| Compound | Symmetry | System | expt. | Method | Remark | Result |
|---|---|---|---|---|---|---|
| AlTi2HfB | P4/mmm | - | - | DFT (PBEsol) | - | B_0 136 GPa |
| BiSbS2Te | Cm | - | - | rVV10 | - | average distance from Bi to its 6 nearest neighbors 2.974 Å; average distance from Sb to its 6 nearest neighbors 2.933 Å |
| MgSr2BaTe4 | Cmmm | - | - | DFT (r2SCAN) | - | lowest Γ-point phonon frequency excluding acoustic modes (imaginary reported as negative) 48.03 1/cm; direction-averaged optical dielectric constant 5.914; zero-frequency electronic refractive index (directional average) 2.432 |
| InNiRhMg | F-43m | - | - | DFT (PBEsol) | - | DOS within ~0.2 eV of E_F 0.555 states/eV per atom; average Fermi velocity 4.524 10⁵ m/s |
| ThLaN2I | P21/m | at 2 GPa | - | hybrid DFT (HSE06) | - | calculated band gap 2.92 eV |
| ordered BaGa0.5Al0.5 | R3m | - | - | rVV10+SOC | - | DOS within ~0.2 eV of E_F 0.719 states/eV per atom |
| LiOsCl6 | P-1 | - | - | DFT (r2SCAN) | - | hole effective mass (harmonic mean over directions) 1.914 m0; G_Hill 11.51 GPa; Hill-averaged Young's modulus 28.56 GPa; frequency of the highest optical mode at Γ in the computed cell 373.0 1/cm; maximum local spin moment 1.737 μB; VRH Poisson's ratio 0.241 |
| Cu2TeBr6 | R-3 | -2.4% uniaxial strain along [1-100] | - | HSE06+D3 | doubtful: the cell may not be fully relaxed | length of lattice vector c 19.94 Å; mass per unit volume 4.592 g/cm3; ⟨ε_⊥⟩ 0.256 % |
| ω-Ti | - | +2.4% uniaxial strain along [1-100], other dimensions held | - | SG4 | - | lowest Γ-point phonon frequency excluding acoustic modes (imaginary reported as negative) 127.1 1/cm |
| VNiGa | I4mm | - | - | DFT (r2SCAN) | - | DOS within ~0.2 eV of E_F 0.659 states/eV per atom; average Fermi velocity 2.883 10⁵ m/s; direction-averaged ω_p 3.953 eV; Drude ħω_p (ab-plane component) 3.848 eV; Drude plasma frequency for light polarized along c 4.155 eV; direction-averaged ρλ 11.96 10⁻¹⁶ Ω m² |
| In3CuAs2Se2 | P-4m2 | - | - | hybrid DFT (HSE06) | - | calculated band gap 0.47 eV |
| Ru | Fmm2 | - | - | DFT (PBEsol) | without LO-TO splitting | highest-frequency Γ mode without LO–TO splitting 272 1/cm |
| Al3AgNi2 | Cmmm | - | - | DFT (r2SCAN) | - | DOS within ~0.2 eV of E_F 0.293 states/eV per atom |
| Ag4PdNiY6 | C2/m | - | - | MACE-MPA-0 (machine-learned potential) | - | formation energy per atom -0.42 eV atom⁻¹ |
| CdSe | R3m | - | CdSe (P63mc): electronic permittivity 5.8 (from reflectivity near 600 cm-1, infrared reflection); CdSe (hexagonal, 6mm, P63mc): refractive index 2.54 (at 1150 nm, uniaxial) | r2SCAN+D3(BJ) | doubtful | direction-averaged optical dielectric constant 6.431; zero-frequency electronic refractive index (directional average) 2.536 |
| SrInFeF6 | P3m1 | on the lattice of BaInFeF6 | - | DFT (PBEsol) | - | magnetization M 0.56 μB/atom |